Q: What does r2SCAN give for the (100) face of monoclinic VIr₈Ni₂ (C2/m) (film thickness 13.0 Å)?
A: The workfunction is 4.82 eV.

Q: What does HISS+SOC give for the (110) face of cubic V₂MoFe (Fm3̄m) (film thickness 4.1 Å)?
A: The workfunction is 4.58 eV.

Task: estimate the r²SCAN+D3(BJ) result for the (112̄0) face of hexagonal CaYPd₄Al₂ (P6̄m2) (film thickness 4.3 Å).
Answer: workfunction 3.68 eV

Task: estimate the r²SCAN+SOC result for the (100) face of tetragonal TiRhPtAu (I4̄m2) (film thickness 7.9 Å).
Answer: workfunction 4.61 eV

Q: What does LDA give for the (110) face of tetragonal Ba₂Cd (I4/mmm) (film thickness 17.8 Å)?
A: The workfunction is 2.72 eV.

Q: What does r2SCAN give for the (110) face of cubic MgHfPtPd (F4̄3m) (film thickness 11.4 Å)?
A: The workfunction is 4.08 eV.

Q: What does LDA give for the (110) face of monoclinic Ba₃In₂Ge₄ (C2/m) (film thickness 8.4 Å)?
A: The workfunction is 2.94 eV.

Q: What does r2SCAN give for the (110) surface of FeZn (P4/mmm) (8.9 Å film)?
A: The workfunction is 4.39 eV.

Q: What does HSE06 give for a slab cut parallel to the (110) plane of Y₂PtIn (~10 Å thick, indexed on the ordered crystal's axes, outermost In replaced by Ga) (remark: doubtful: this k-mesh is coarse for a metal)?
A: The workfunction is 3.34 eV.

Q: What does HISS give for the (110) surface of TiVMoCo (F-43m) (8.4 Å film)?
A: The workfunction is 4.67 eV.

Task: estimate the r2SCAN result for the (110) face of tetragonal Sc₃VRu₄ (P4/mmm) (film thickness 4.4 Å).
Answer: workfunction 3.16 eV

Q: What does r²SCAN+SOC give for the (001) surface of CaZnSn (Pnma) (15.9 Å film) (remark: doubtful)?
A: The workfunction is 2.46 eV.